optB88-vdW predicts that Sc₉Bi₃C₂N (space group P3̄m1) (remark: doubtful: it includes the strain energy of another functional's geometry) has an excess enthalpy over a mechanical mixture of Pm3̄m Sc₃BiN and Pm3̄m Sc₃BiC of -0.489 meV per atom.